Si(111) surface with each topmost Si atom bonded to one H atom, etch step (*Si)Si(OH)3 + HCl(g) → *SiH + SiCl(OH)3(g) (HCl breaking the last Si-Si back bond), supercell cross-section 1.15 nm² by HSE06-D3(BJ)//r²SCAN+rVV10 with a ωB97M-V cluster correction (remark: not checked against measurements) → E_ads = E(surface + reactant) − E(surface) − E(reactant) -0.35 eV, ΔE_rxn with reactants and products at infinite separation -0.75 eV, reaction energy from separated reactants to adsorbed products -1.07 eV, desorption energy of the gas-phase product 0.32 eV
Si0.5Ge0.5(100)-(2×1), with one Cl on each dimer atom, etch step (*Ge)2(*GeCl)SiCl + HCl(g) → (*Ge)(*GeCl)SiCl2 + *GeH (HCl breaking the Si-Ge back bond), at the Si that starts bonded to Cl at 2.04, Ge at 2.38, Ge at 2.39 and Ge at 2.46 Å, whose 2.38 Å bond breaks, 1.22 nm² cell by RPBE//r²SCAN+rVV10 (remark: not checked against measurements; one random arrangement of the alloy) → E_ads = E(surface + reactant) − E(surface) − E(reactant) 0.06 eV, reaction energy from separated reactants to product 1.08 eV, ΔE_rxn (separated reactants → product, best site found) 0.83 eV
bare anatase TiO2(001), etch step CF4(g) → CF3 (on 1 O and 1 Ti) + F (on 1 Ti) (CF4 breaking its C-F bond), 1.28 nm² cell by r²SCAN+rVV10 (remark: not checked against measurements) → E_ads of the reactant prior to reaction (more negative = stronger binding) -0.29 eV, reaction energy from the separated reactants to the product -2.69 eV
SrTiO3(001) (tetragonal phase, SrO termination, no adsorbates), etch step CF3I(g) → CF3 (on 1 O and 2 Sr) + I (on 2 Sr) (CF3I breaking its C-I bond), 1.21 nm^2 surface supercell by ωB97M-V//r²SCAN+rVV10 (remark: not checked against measurements) → E_ads of the reactant prior to reaction (more negative = stronger binding) -0.80 eV, reaction energy from the separated reactants to the product -3.76 eV
clean Ge(111)-2×2 adatom surface, reaction Ge2H6(g) → GeH3* + GeH3* (dissociative adsorption; GeH3 goes to the Ge adatom and GeH3 to the Ge rest atom) at an adatom and the nearest rest atom (bare Ge and bare Ge), periodic surface cell, 1.66 nm² by RPBE//r²SCAN+rVV10 (remark: not checked against measurements) → adsorption energy before reaction, E(adsorbed) − E(separated) 0.22 eV, reaction energy relative to the separated reactants -0.58 eV
SiO2(101) surface (α-cristobalite) bearing 4.9 OH/nm² as single silanols, reaction O-SiH3* + H2O2 → O-SiH2(OOH)* + H2 (co-reactant's ligand exchange; following O-H* + SiH3(NiPr2) → O-SiH3* + HNiPr2; the grafted Si is bonded to one O of the surface), periodic surface cell, 1.63 nm² by ωB97M-V//r²SCAN+rVV10 (remark: not checked against measurements) → adsorption energy before reaction, E(adsorbed) − E(separated) -0.65 eV, energy of the separated products relative to the separated reactants -0.95 eV, reaction energy ΔE, separated reactants → separated products, at the most favorable site found -1.21 eV, reaction energy from separated reactants to adsorbed products, before desorption -1.05 eV, desorption energy of the gaseous product 0.10 eV
otherwise H-covered Ge(001)-2×1, reaction Si2H6(g) → SiH3* + SiH3* (dissociative adsorption; SiH3 goes to the Ge atom and SiH3 to the Sn atom) at the two atoms of one dimer (bare Ge and bare Sn), 2.56 nm² cell by rev-vdW-DF2//r²SCAN+rVV10 (remark: not checked against measurements) → adsorption energy before reaction, E(adsorbed) − E(separated) -0.40 eV, reaction energy relative to the separated reactants -1.42 eV
4H-SiC(0001), with one OH on each top Si atom, etch step (*C)3Si(OH) + HF(g) → (*C)3SiF + H2O(g) (HF replacing OH), 0.98 nm² cell by HSE06-D3(BJ)//r²SCAN+rVV10 with a ωB97M-V cluster correction (remark: not checked against measurements; on the hexagonally stacked one of this polytype's two terraces) → E_ads = E(surface + reactant) − E(surface) − E(reactant) -0.44 eV, ΔE_rxn with reactants and products at infinite separation -0.13 eV, reaction energy from separated reactants to adsorbed products -0.58 eV, desorption energy of the gas-phase product 0.45 eV
amorphous InGaZnO4 with an areal OH density of 6.9 groups/nm², reaction O-AlMe2* + H2O → O-AlMe(OH)* + CH4 (co-reactant's ligand exchange; following O-H* + AlMe3 → O-AlMe2* + CH4; the grafted Al is bonded to one O and one OH of the surface), periodic surface cell, 1.16 nm² by rev-vdW-DF2//r²SCAN+rVV10 (remark: not checked against measurements; one patch of a glass that a learned potential made) → adsorption energy before reaction, E(adsorbed) − E(separated) -0.77 eV, reaction energy ΔE, separated reactants → separated products, at the most favorable site found -1.72 eV
uncovered InP(110) surface, reaction Hf(NMe2)4 → Hf(NMe2)3* + NMe2* (dissociative adsorption), periodic surface cell, 1.47 nm² by rev-vdW-DF2//r²SCAN+rVV10 (remark: not checked against measurements) → adsorption energy before reaction, E(adsorbed) − E(separated) -1.65 eV, reaction energy relative to the separated reactants -0.73 eV, reaction energy ΔE, separated reactants → product, at the most favorable site found -1.13 eV
GaN(11-20) (clean surface), reaction N2H4(g) → N2H3* + H* (dissociative adsorption; N2H3 goes to the Ga atom and H to the N atom) at two bonded surface atoms (bare Ga and bare N), slab area 1.14 nm² per cell by r²SCAN+rVV10 (remark: not checked against measurements) → E(pre-reaction complex) − E(surface) − E(gas-phase reactant) -2.15 eV, reaction energy relative to the separated reactants -2.13 eV
β-Si3N4(0001) with 6.0 NH2 and 6.0 NH per nm², reaction N-SiH2I* + NH2 → N-SiHI* + NH3 (hydrogen abstraction by a radical; following N-H* + SiH2I2 → N-SiH2I* + HI; the grafted Si is bonded to one NH of the surface), 1.50 nm² cell by HSE06-D3(BJ)//r²SCAN+rVV10 (remark: not checked against measurements; no other adsorption site was searched) → E(pre-reaction complex) − E(surface) − E(gas-phase reactant) -0.24 eV
adsorbate-free m-HfO2(-111), etch step PF3(g) → F (on 1 Hf) + PF2 (on 2 Hf and 1 O) (PF3 breaking its P-F bond), 1.31 nm^2 surface supercell by rev-vdW-DF2//r²SCAN+rVV10 (remark: not checked against measurements; the path starts from an adduct) → E_ads of the reactant prior to reaction (more negative = stronger binding) -1.12 eV
Si(001)-(2×1) with H on the surrounding sites and one subsurface Sn atom right under the reaction site, reaction SiHCl3(g) → SiHCl2* + Cl* (dissociative adsorption) at the two atoms of one dimer (bare Si and bare Si), periodic surface cell, 2.36 nm² by HSE06-D3(BJ)//r²SCAN+rVV10 (remark: not checked against measurements) → adsorption energy before reaction, E(adsorbed) − E(separated) -0.55 eV, reaction energy relative to the separated reactants -2.62 eV